DFT results

Calculations on orthorhombic Cu2GeSe3 with optB88-vdW (remark: doubtful: it includes the strain energy of another functional's geometry) yield a formation energy of -0.2 eV/atom. When it is measured, the formation enthalpy is -173.9 kJ/mol (298 K, EMF).
Calculations on Sc4RuCo (I422) with RPA@r2SCAN yield a formation energy of -0.3 eV/atom.
With DFT-r2SCAN, we obtain for Pt3S2Se4 (Cm) (remark: doubtful: it includes the strain energy of another functional's geometry) a formation energy of -0.4 eV/atom.
Calculations on SrPt2Cd3 (P6/mmm) with mBEEF yield a formation energy of -0.5 eV/atom.
With DFT-PBEsol, we obtain for ZrSiO4 (I-4m2, no. 119) a formation energy of -2.9 eV/atom. When ZrSiO4 (zircon, I41/amd) is measured, the formation enthalpy is -2023.8 kJ/mol (298 K).
With DFT-r2SCAN, we obtain for YAuSSe (Cmm2, no. 35) a formation energy of -1.4 eV/atom.
With DFT (LDA), we obtain for ordered Mg0.5Cd0.5Se (Pmc2_1, no. 26) (remark: doubtful: it includes the strain energy of another functional's geometry) a formation energy of -0.9 eV/atom.
Calculations on Rb3LaBr6 (C2/m, no. 12) with optB88-vdW yield a formation energy of -2.2 eV/atom.